When Mn₃NiPt₄ (I4/mmm, #139) is calculated with r2SCAN meta-GGA, the resistivity–mean free path product along the worst axis is 60.6 ×10⁻¹⁶ Ω m². We ran r2SCAN meta-GGA on NiPt3 (R-3m) and found that its resistivity–mean free path product along the worst axis is 16.1 ×10⁻¹⁶ Ω m² and its transport spin polarization is 3 %. We ran r2SCAN+U+rVV10 on Li₅MnI₈ (Cmmm, #65) and found that its resistivity–mean free path product along the worst axis is 331 ×10⁻¹⁶ Ω m² and its transport spin polarization is 100 %. When NbCoRu₂ (P4/mmm, #123) is calculated with r2SCAN meta-GGA, the resistivity–mean free path product along the worst axis is 8.65 ×10⁻¹⁶ Ω m².